Computed values

In₃₂TeSe₃₂S₁₅ (space group No. 44) by HSEsol → enthalpy of formation -0.6 eV atom⁻¹
cristobalite-type BAsO₄ by HSE06 → calculated smallest valence-to-conduction band separation at the same k-point 7.26 eV, calculated energy gap including spin-orbit interaction 6.83 eV
MnIn7Ga24N32 (space group P-43m), (110) surface by r2SCAN → surface energy per unit area 1.7 J/m²
Mn2AlCr3S8 (space group R-3m) by r2SCAN → atomic volume 18 Å3/atom
Ba₇MgMn₄Fe₄O₂₄ (space group No. 8) by r2SCAN → ρ_calc 6.06 g/cc, signed distance to the hull of all other phases (positive above) 145 meV per atom, cohesive energy 5.17 eV atom⁻¹, Fermi-level density of states 0.12 per eV per atom
NaCu₉Si₃ (001) (space group No. 12) by RPBE → RPBE ΔE_ads(*C) 3.03 eV
HfVGa (space group No. 74) by r2SCAN+rVV10 → net magnetization 0.1 μB per atom
Cs₂Te₃ (110) (space group No. 36) by r2SCAN → surface energy per unit area 0.1 J/m²
As₁₆S₁₇ (space group No. 1), interstitial H atom by the study of a defect in DD-RSH-CAM (on r2SCAN+rVV10's structures) → DD-RSH-CAM acceptor ionisation energy of the defect, measured from the valence band edge 1.61 eV, DD-RSH-CAM depth of the defect's deepest level from the nearer band edge 1.41 eV, H_i donor transition level below the CBM, calculated with DD-RSH-CAM 1.41 eV
GaSnTe (space group No. 166) by HSE06 → calculated energy gap 0.0 eV
Zn₄OS₃ (space group No. 215) by r2SCAN → enthalpy of formation -1.1 eV atom⁻¹
Hf₁₅WO₃₂ (space group No. 8) by r2SCAN → modulus of elasticity in shear 103 GPa, modulus of elasticity in tension 269 GPa